Simulation summary

Q: What does PBE give for a substitutional Zn impurity at the Al site (ZnAl) in trigonal AlCuNCl (P3m1) (11.1% Zn-doped)?
A: The total magnetic moment per cell is 0.999 μB and the maximum site-projected spin moment is 0.104 μB.

Q: What does r2SCAN give for a substitutional Si impurity at the N site (SiN) (next to 1 Ga, 2 Mg and 1 Sn) in monoclinic SnGaScMgN4 (Pm) (biaxially strained by +3.6% in the ordered crystal's own (100) plane, 1 out of 16)?
A: The total magnetic moment per cell is 1 μB and the maximum site-projected spin moment is 0.232 μB.

Task: estimate the PBE+D3(BJ) result for a neutral vacant W site (VW) in 2H-WSe2 (+0.8% biaxial strain in the (0001) plane, 24-atom supercell) (remark: doubtful: the moment doesn't fit the electron count, so bands are partly filled on this k-mesh).
Answer: total magnetic moment per cell 0.684 μB and maximum site-projected spin moment 0.110 μB

Q: What does PBE give for a substitutional Li impurity at the Mg site (LiMg) in rhombohedral ZnMgO2 (R3m) (+0.8% biaxial strain in the (0001) plane (cubic {111}), 14.3% Li substitution) (remark: doubtful: the moment doesn't fit the electron count, so bands are partly filled on this k-mesh)?
A: The total magnetic moment per cell is 0.553 μB and the maximum site-projected spin moment is 0.070 μB.

Q: What does LDA give for a substitutional Ti impurity at the In site (TiIn) in rhombohedral InNaSe2 (R-3m) (14.3% Ti-doped) (remark: doubtful)?
A: The total magnetic moment per cell is 0.996 μB.

Q: What does r2SCAN give for a substitutional W impurity at the Ta site (WTa) in orthorhombic Ta2O5 (Pbam) (1/8 substitution) (remark: doubtful)?
A: The total magnetic moment per cell is 0.999 μB and the maximum site-projected spin moment is 0.497 μB.

Q: What does rSCAN give for neutral Al on the P site (AlP) (next to 3 Al and 1 Ga) in orthorhombic Al2Ga3P4As (Imm2) (periodic cell with 30 atoms) (remark: doubtful: the moment doesn't fit the electron count, so bands are partly filled on this k-mesh)?
A: The total magnetic moment per cell is 1.093 μB and the maximum site-projected spin moment is 0.106 μB.

Q: What does TPSS give for a neutral vacant Mg site (VMg) in rutile MgF2 (+1.5% biaxial strain in the (001) plane, 24-atom supercell)?
A: The total magnetic moment per cell is 2 μB and the maximum site-projected spin moment is 0.383 μB.

Q: What does PBEsol give for As substituting for Te in K3SbTe4 (I-43m) (1 in 16)?
A: The total magnetic moment per cell is 1 μB and the maximum site-projected spin moment is 0.309 μB.

Q: What does PBEsol+D3(BJ) give for C substituting for N (site 4 of 4) in GeSi2N4 (R3m) (1 in 16) (remark: doubtful)?
A: The total magnetic moment per cell is 0.360 μB and the maximum site-projected spin moment is 0.074 μB.

Q: What does mBJ give for a substitutional In impurity at the Pb site (InPb) in matlockite (PbFCl) (P4/nmm) (25% In-doped, under -1.5% (001) epitaxial strain)?
A: The total magnetic moment per cell is 1 μB and the maximum site-projected spin moment is 0.619 μB.

Q: What does r2SCAN give for a substitutional N impurity at the O site (NO) (site 5 of 5) in rhombohedral Nb4Ag2O11 (R3c) (1/22 substitution)?
A: The total magnetic moment per cell is 1.001 μB and the maximum site-projected spin moment is 0.325 μB.

Q: What does revPBE give for a substitutional As impurity at the Si site (AsSi) (site 3 of 3) in trigonal Ge3Si (P3m1) (1/9 substitution) (remark: doubtful)?
A: The total magnetic moment per cell is 0.333 μB and the maximum site-projected spin moment is 0.045 μB.

Q: What does PBEsol give for a substitutional Ga impurity at the Si site (GaSi) in willemite-II Si3N4 (1/12 substitution) (remark: doubtful)?
A: The total magnetic moment per cell is 0.000 μB and the maximum site-projected spin moment is 0.000 μB.

Task: estimate the r2SCAN result for a substitutional Pb impurity at the In site (PbIn) (4-fold site) in triclinic GaInS3 (P1) (1/6 substitution) (remark: doubtful).
Answer: total magnetic moment per cell 0.990 μB

Task: estimate the PBE result for neutral Mn on the Ni site (MnNi) in trigonal NiMn2O3 (P-3m1) (periodic cell with 48 atoms).
Answer: total magnetic moment per cell 3 μB and maximum site-projected spin moment 4.009 μB

Q: What does PBEsol+D3 give for a neutral vacant Cd site (VCd) (site 4 of 4) in trigonal Zn2Cd4S3Se3 (P3m1) (periodic cell with 36 atoms) (remark: doubtful: the moment doesn't fit the electron count, so bands are partly filled on this k-mesh)?
A: The total magnetic moment per cell is 1.177 μB and the maximum site-projected spin moment is 0.272 μB.

Task: estimate the r2SCAN result for a substitutional Al impurity at the Sn site (AlSn) in rhombohedral SnZnCdGeO6 (R3) (1/4 substitution).
Answer: total magnetic moment per cell 1 μB and maximum site-projected spin moment 0.091 μB

Task: estimate the PBE result for neutral H in an interstitial position (H_i) in rock salt SrO (periodic cell with 32 atoms).
Answer: total magnetic moment per cell 0.998 μB and maximum site-projected spin moment 0.065 μB

Q: What does r²SCAN+D3(BJ)-ATM give for a substitutional I impurity at the Te site (ITe) (site 3 of 3) in monoclinic La4S3Te3 (Cm) (1/9 substitution) (remark: doubtful: the moment doesn't fit the electron count, so bands are partly filled on this k-mesh)?
A: The total magnetic moment per cell is 0.722 μB and the maximum site-projected spin moment is 0.024 μB.

Task: estimate the PBE+D3(BJ) result for a substitutional Ga impurity at the Sn site (GaSn) in trigonal SnTiS4 (P3m1) (1/4 substitution) (remark: doubtful).
Answer: total magnetic moment per cell 0.186 μB and maximum site-projected spin moment 0.016 μB

Task: estimate the PBE+D3 result for a substitutional Sb impurity at the Se site (SbSe) (site 2 of 3) in trigonal GaIn3Se3S (P3m1) ((0001) biaxial strain ε∥ = -1.5% (ordered-cell indexing), 16.7% Sb) (remark: doubtful).
Answer: total magnetic moment per cell 0.190 μB and maximum site-projected spin moment 0.148 μB

Q: What does PBEsol give for a neutral C vacancy (next to 4 Ge) in GeSiC2 (P3m1) (32-atom cell) (remark: doubtful)?
A: The total magnetic moment per cell is 0.438 μB and the maximum site-projected spin moment is 0.066 μB.

Task: estimate the PBEsol result for neutral F in an interstitial position (F_i) in trigonal Mo2SSe3 (P3m1) (periodic cell with 24 atoms) (remark: doubtful).
Answer: total magnetic moment per cell 0.004 μB and maximum site-projected spin moment 0.001 μB